Computed values

rev-vdW-DF2 predicts that the elementary step CHCCHCHCO* + * → CCHCHCO* + CH* on Mo(110) has a length of the breaking C-C bond at the TS of 2.11 Å, a ν_imag of the transition state (magnitude, slab frozen) of 349 cm^-1, a net QTAIM charge on the adsorbate in the transition state of -2.57 e and a ZPVE correction to the forward barrier height of -0.07 eV. DD-PBE0 on HSE06 geometries predicts that the (N(O) + N(O)) complex in bixbyite diindium trioxide in Ia-3 (charge +3, spin 1/2, about C1 symmetry, nucleus: In with 5 O at 2.09 to 2.20 Å and 1 N at 2.45 Å, 3.25 Å from the atom with the most spin) (remark: the isotropic part lacks core polarization) has an indium-115 isotropic HFC constant of 153 MHz and a ¹¹⁵In dipolar hyperfine coupling T (A∥ = A_iso + 2T) of 17.1 MHz. PBEsol (partly with r2SCAN force constants) + T-matrix predicts that interstitial H in 4H-SiC in P63mc (4H polytype, charge +1) (remark: not checked against measurements; the defect's scattering is probably a little low; a weak resonance can come from the cell's size; rough, as an atom is too loosely held to be harmonic; rough, as it relaxed to another structure than r2SCAN's; that move may be an artifact of one k-point; rough, as its distortion may be an artifact of one k-point) has a resonance frequency for phonon scattering of 6.3 THz. ωB97M-V//ωB97X-D3(BJ) predicts that gaseous LaClBr (name: bromochlorolanthanum) (remark: not checked against measurements) has an adiabatic ionisation potential (AIP) of 5.86 eV. ωB97M-V//PBE0-D3(BJ) gives the gas-phase reaction La(iBu)3 → LaH(iBu)2 + Me2C=CH2 (remark: not checked against measurements) a reaction enthalpy at 298 K of 104.5 kJ/mol, a Gibbs free energy of reaction at 298 K and 1 bar of 48 kJ/mol, a Gibbs free energy of reaction at 500 K and 1 bar of 6 kJ/mol and a Gibbs free energy of reaction at 700 K and 1 bar of -36 kJ/mol. RPBE//rev-vdW-DF2 gives the surface reaction CHCHCHCCCHO(ads) + O(ads) → CCHCHCCCHO(ads) + OH(ads) on Rh(211) (remark: not checked against measurements) a ΔE of reaction with adsorbates at infinite separation of -0.53 eV. ωB97M-V//r2SCAN+rVV10 predicts that the reaction N-H* + Hf(NEtMe)4 → N-Hf(NEtMe)3* + HNEtMe (Hf(NEtMe)4 = tetrakis(ethylmethylamido)hafnium) on amorphous Si3N4 with 4.3 NH2 and 4.3 NH per nm² (2.33 nm² cell) (remark: r2SCAN+rVV10 missed its lab check on barriers; its edge-sharing tetrahedra may be unusually reactive; one patch of a glass that a learned potential made; the slab has a lower form) has an activation barrier relative to the adsorbed state of 0.57 eV and a saddle-point energy relative to the isolated reactants of -0.81 eV. optB88-vdW//r2SCAN+rVV10 gives the reaction O-H* + WF6 → O-WF5* + HF on amorphous HfO2 surface bearing 6.7 OH groups per nm² (in-plane cell area 1.19 nm²) (remark: r2SCAN+rVV10 missed its lab check on barriers; a higher saddle may lie on the way; a lower path may exist; one patch of a glass that a learned potential made) a saddle-point energy relative to the isolated reactants of -1.10 eV. optB88-vdW//rev-vdW-DF2 gives the (211) surface plane of trimolybdenum silicide (Mo3Si) in Pm-3n (outer planes as cut: Mo2Si2/Mo2/Mo2/Mo2Si2 at depths of 0.0/0.5/1.5/2.0 Å) (remark: not checked against measurements) a specific surface energy (at mid-range chemical potentials) of 2.92 J m⁻². rev-vdW-DF2 gives the band of the O-H stretch of OH bonded to Si (2 modes per cell) at the reacting site before the step O-H* + SiCl4 → O-SiCl3* + HCl on amorphous SiO2 slab bearing 4.1 OH per square nanometer of surface (1.5 nm² per periodic cell) (remark: such values missed their lab check in r2SCAN+rVV10; one small patch, and a learned potential made the glass) an intensity-weighted mean harmonic frequency of 3716 cm^-1. ωB97X-D3(BJ) gives the gas-phase oxidative addition of Si2H6 to Pt(CH3)2(CO) to form Pt(SiH3)2(CH3)2(CO) (remark: a species has a lower, rearranged form; the bond is only partly broken in the product) an internuclear distance R(Si–Si) of the broken bond in the product structure of 2.68 Å, a MBO of the cleaved Si–Si bond in the product of 0.44, a Pt-Si distance (shorter new bond in the product) of 2.36 Å, a Pt-Si Mayer bond order (shorter new bond in the product) of 0.70, a Pt-Si distance (longer new bond in the product) of 2.37 Å and a Pt-Si Mayer bond order (longer new bond in the product) of 0.69. r2SCAN+rVV10 gives the reaction Si-CH3 + H2 → Si-H + CH4 of one molecule with one Si-CH3 bond in methylated silica glass (SiCOH) with three Si atoms per methyl group (simulation cell Si30C10O55H30) (1.83 Å bond selected for a low-energy activated complex, first shell of 3 O and 1 C for the attacked Si, 3 H and 1 Si for the leaving C, Si–C–neighbor angles 107°, 112°, 113°) (remark: barely checked against measurements; the glass is a bond-switching model; other bonds change too; probably about 0.2 eV too low, to judge by coupled cluster on molecules) an energy of the transition state with respect to the separated reactants (free molecule and glass) of 2.83 eV and an E_TS − E(lowest state of the molecule beside the bond) of 2.91 eV. transition-state theory on optB88-vdW//r2SCAN+rVV10 gives tetrakis(dimethylamido)hafnium adsorbed on a full inhibitor layer of hexafluoroacetylacetone (enol) (bound by Hhfac → C5HO2F6* + ½ H2; 2.7 per nm²) on bare Cu(111) (1.48 nm² cell) (remark: not checked against measurements; with estimated vibrations) a decadic logarithm of the molecular desorption rate constant in s⁻¹ at 150 °C of 10.6 and a decadic logarithm of the molecular desorption rate constant in s⁻¹ at 250 °C of 12.2. Measurements on Al (Fm-3m) find a vacancy formation energy of 0.65 eV (mono-vacancy, from two-vacancy-type analysis of diffusion and concentration data). RPBE on rescaled r2SCAN geometries predicts that Vac(Al)^× in aluminium (Al) in Fm-3m (remark: not checked against measurements) has a formation energy of 0.58 eV. ωB97M-V/C-PCM//B3LYP-D4 gives the aqueous cleavage of the Si-Si bond of SiH3-SiH3 (a cluster model of silicon) by HF with acetic acid (1 M pre-complexed etchant, +3 explicit H2O, direct reaction, no adduct formed) (remark: this method missed its lab check; the change with temperature is unreliable) a base-10 logarithm of the per-bond Eyring rate in s⁻¹ at 80 °C and a pre-associated etchant concentration of 1 mol L⁻¹ of -4.5. ωB97M-V/C-PCM//B3LYP-D4 predicts that F⁻-promoted hydrolytic cleavage of the Si–N bond of SiF3-N(SiH3)2 (a cluster representing silicon nitride) in water (with 3 extra explicit water molecules and 1 M etchant, via an associative route other than the lowest route identified) (remark: this method missed its lab check; ωB97M-V's Si-N barriers are far below those from measured etch rates) has a free energy of activation ΔG_act (25 °C, max. rise from reactants or any prior minimum) of 67.0 kJ/mol. transition-state theory on rev-vdW-DF2//r2SCAN+rVV10 gives the reaction O-H* + Ru(C6H6)(chd) → O-Ru(C6H6)(chd·H)* (Ru(C6H6)(chd) = (benzene)(1,3-cyclohexadiene)ruthenium) on amorphous Ta2O5 with 4.7 OH per nm² (1.27 nm² cell, gas at 10 Pa) (remark: this method missed its lab check on sticking probabilities; a lower path may exist; one patch of a glass that a learned potential made; the path runs on past a lower product; the product can fall back, so it assumes a further step that takes 1 s; the slab has a lower form) a log10 of the net rate per site in s⁻¹ at 150 °C, ignoring competing reactions of -10.0, a log10 of the net rate per site in s⁻¹ at 250 °C, ignoring competing reactions of -11.0, a log10 of the net rate per site in s⁻¹ at 350 °C, ignoring competing reactions of -11.6 and a log10 of the net rate per site in s⁻¹ at 450 °C, ignoring competing reactions of -12.1. DD-PBE0 on HSE06 geometries gives Mg(Si) in diamond cubic elemental silicon (charge +1, spin 3/2, about Td symmetry, nucleus: Si with 4 Si at 2.33 to 2.36 Å, 3.9 Å from the atom with the most spin, mean of 12 alike) (remark: the isotropic part lacks core polarization) an isotropic HFCC of ²⁹Si of 1.17 MHz and an anisotropic ²⁹Si hyperfine constant b (A∥ = a + 2b) of -1.13 MHz. TASK predicts that interstitial H near the SiO2/Si0.5Ge0.5(001) interface, with the Si0.5Ge0.5 strained to Si (1.8 Å inside a-SiO2 from interface 1, Si coordination number 1 (q = +1) and 1 (q = -1)) (remark: one site in one model; shallow levels aren't counted) has an equilibrium charge state with E_F = E_VBM of Si0.5Ge0.5 of 0.00 e and a q (E_F at Si0.5Ge0.5 CBM) of -1 e. harmonic transition-state theory on r2SCAN+rVV10//rev-vdW-DF2 predicts that CH2C(C)C(C)CH2O* → CH2C(C)C(C)CH2* + O* on Ru(0001) with 11.8 × 10¹⁴ O atoms/cm² present beforehand (slab cell with a surface area of 1.02 nm²) (remark: the same calculation in rev-vdW-DF2 missed its lab check on clean surfaces' barriers) has a log10 of the forward rate coefficient in s⁻¹ at 200 °C of 4.9, a log10 of the forward rate coefficient in s⁻¹ at 300 °C of 6.4, a log10 of the forward rate coefficient in s⁻¹ at 400 °C of 7.4 and a log10 of the site-normalized backward rate constant in s⁻¹ at unit coverages, 300 °C of -1.8. HSE06 (relaxed in HSE06) gives V_O in amorphous In-Ga-Zn-O (In:Ga:Zn = 1:3:2 at. ratio) (N = 168 atoms, sample 7, E_F − E_CBM = 0, with respect to ½O2) (remark: a learned potential made the glass; not checked against measurements) an E_form (q = +2, most stable site) of 3.37 eV and an E_form (q = 0, most stable site) of 2.32 eV. rev-vdW-DF2 gives a single Fe adatom on bare TiN(111), ending in Ti (remark: the same calculation in r2SCAN+rVV10 missed its lab check on metal adatoms; functionals disagree on its spin) an energy of adsorption from the free atom (negative for stable adsorption) of -4.303 eV. DLPNO-CCSD(T)/CBS//B3LYP-D4 plus ωB97M-V/SMD solvation predicts that the aqueous cleavage of the Al-O bond of [Al(H2O)5-OH2]³⁺ by water (solvent exchange reaction in pure water, 3 more waters included explicitly) (remark: this method missed its lab check; continuum solvation is poor at so high a charge; ωB97M-V's barriers on metals are below measured ones) has a free energy of activation ΔG_act (25 °C, max. rise from reactants or any prior minimum) of 57.4 kJ/mol and a base-10 logarithm of the per-bond Eyring rate (s⁻¹) in neat water at 25 °C of 2.7. RPBE predicts that adsorbed Mo cluster of size n = 6 on Ir(111) (lowest-energy geometry found, no chemical reaction with the support) (remark: the same calculation in r2SCAN+rVV10 missed its lab check) has an E_b = [n E_adatom/slab − E_cluster/slab − (n − 1) E_slab]/n of 0.28 eV, an adatom detachment energy (one atom, final state an isolated adatom) of 0.18 eV, an E_f/atom, referenced to the bulk metal of 0.78 eV, a binding energy per atom relative to free atoms (positive = bound) of 4.87 eV and a dissociation energy into adsorbed 3-atom and 3-atom clusters of -0.05 eV. r2SCAN-D4//ωB97X-D3(BJ) predicts that the gas-phase ion-pair formation e⁻ + Hf(NH2)2(NMe2) → Hf(NH2)2⁺ + NMe2⁻ + e⁻ (remark: not checked against measurements) has an E_th (thermochemical, 0 K) of 9.59 eV. PBEsol + transition-state theory with r2SCAN vibrations gives Hf–Si vacancy pair in hafnium monosilicide (HfSi) in Pnma (remark: the same calculation in r2SCAN missed its lab check on diffusion in compounds; a lower path may exist) a lg D of the migrating defect in the [001] direction (c axis), D in cm² s⁻¹, 300 °C of -19.5. r2SCAN+rVV10//rev-vdW-DF2 predicts that the reaction Al(CH3CH(CH2)CH3)(Cp)* → Al(CH3CH(CH2)CH3)* + (Cp)* on Al-terminated RuAl(100) (remark: this method puts whole depositions too far uphill) has a ΔE of reaction with adsorbates at infinite separation of 0.61 eV. r2SCAN+rVV10 gives a C atom (in C2H4O2; bonded to 2 O and C, and to Ge of the surface) of reacted acetic acid (inserted into a surface Ge-Si bond) on dimerized (100) face of Si0.5Ge0.5, each dimer carrying OH on its silicon atom and H on its germanium atom, with the OH groups zigzagging from side to side along the row (adsorbed at an areal density of 0.82/nm²) (remark: one random arrangement of the alloy; other products may be lower) a minimum bond distance r_min(C–O) of 1.40 Å, a distance from C to its farthest bonded O neighbor of 1.43 Å, a d(C–C) of 1.51 Å, a C–Ge bond length to the surface of 2.03 Å and a height along the surface normal, measured from the adsorbate-free slab's topmost heavy atom of 0.0 Å. r2SCAN+rVV10 predicts that a free-standing (001) slab of tetragonal (P42/nmc) Hf0.5Zr0.5O2 with 2 cation layers (indexed on a 3.6 × 3.6 × 5.2 Å cell, Hf and Zr in alternate planes, in-plane lattice relaxed, with areas as cut, bare, held to its symmetry) (remark: this method missed its lab check; keeps its phase only while its symmetry is held) has a percentage change from bulk in the separation of cation layers 1 and 2 (labelled from the surface inwards, mean of upper and lower faces) of -7.3 %. one-shot HSE06 on r2SCAN+rVV10 orbitals and geometries gives a free-standing (100) film of 5 cation layers cut from rock salt (Fm-3m) ZnO (bare) (remark: this method missed its lab check; the k-mesh can miss a band edge) an ionization energy from the bulk VBM averaged over both surfaces of 6.30 eV. rev-vdW-DF2 gives adsorbed SiCl on Si-terminated IrSi(011), with lattice axes ordered b < a < c (slab cell with a surface area of 1.57 nm²) a WF at 7.6 per nm² of 5.09 eV, an average net Bader charge on each adsorbate at 7.6 nm^-2 of 0.31 e, a WF at 10.2 per nm² of 5.17 eV and an average net Bader charge on each adsorbate at 10.2 nm^-2 of 0.22 e. rev-vdW-DF2 on r2SCAN+rVV10 geometries gives the reaction Ti-O + H2 → Ti-H + H-O of one molecule with one Ti-O bond in amorphous TiO2 (at the bond with the lowest transition state found) (remark: barely checked against measurements; a learned potential made the glass; probably about 0.2 eV too low, to judge by coupled cluster on molecules; the search is unsure in glasses with a metal; reducing the cations instead may be far more favourable; the attacked bond doesn't fully break; includes the molecule's move from another atom, where it may react more easily) an E_TS − E(lowest state of the molecule beside the bond) of 0.43 eV.